Simulation summary

the (210) ordered Ga0.25Al0.75N surface (P-43m, #215) (terminated by Ga (out of GaAl) over half a plane of N, half a plane of Al and 2 N, from the bulk band edges) was studied in DFT-r2SCAN, where its E_vac − E_VBM equals 5.39 eV.
The (011) surface of Re3S4Br (P21/c) (ending in Br over S, from the bulk band edges) was studied in DFT-r2SCAN, where its E_vac − E_VBM equals 6.65 eV.
Within DFT-HSE06, the (001) Bi2Ca2O2S3 surface (C2/m, #12) (terminated by half a plane of S over Bi, from the bulk band edges) is found to have an E_vac − E_VBM of 5.34 eV.
Within DFT-HSE06, the (110) BeZnSe2 surface (Pna21, #33) (terminated by ZnSe over ZnSe, from the bulk band edges) is found to have an E_vac − E_VBM of 6.22 eV.
the (100) RbF·H2O surface (Pnma, #62) (terminated by Rb over F, from the bulk band edges) was studied in DFT-HSE06, where its E_vac − E_VBM equals 6.69 eV.
Within DFT-r2SCAN, the (001) facet of sodium tellurite (Na2TeO3) (P21/c, #14) (terminated by O (out of NaO2) over Te (out of TeO), O (out of TeO), NaO (out of NaO2), Na, Na, NaO2, TeO, TeO, NaO2 and Na, from the bulk band edges) is found to have an E_vac − E_VBM of 5.68 eV.
Within DFT-r2SCAN, the (001) Ni2BaS4 surface (P21/m, #11) (terminated by half a plane of BaS over S, from the bulk band edges) is found to have an E_vac − E_VBM of 4.36 eV.
Within DFT-HSE06, the (001) Na2CrO4·4H2O surface (P21/c, #14) (terminated by H over half a plane of Na and O, from the bulk band edges) is found to have an E_vac − E_VBM of 7.86 eV.
The (10-14) surface of dolomite-type SrSn(BO3)2 (R-3) (ending in O over O and B, from the bulk band edges) was studied in DFT-HSE06, where its E_vac − E_VBM equals 7.86 eV.
Within DFT-r2SCAN, the (100) surface of LiAlCl4 (P21/c) (ending in Cl over Li, from the bulk band edges) is found to have an E_vac − E_VBM of 8.25 eV.
Within DFT-HSE06, the (10-2) BaMo2O16P4 surface (P21/c, #14) (terminated by O (out of 3 O) over 2 O (out of 3 O) and P, from the bulk band edges) is found to have an E_vac − E_VBM of 8.94 eV.
Within r²SCAN+rVV10, the (110) Ga2TeSe2 surface (I41md, #109) (terminated by half a plane of Se over Ga, from the bulk band edges) is found to have an E_vac − E_VBM of 5.64 eV.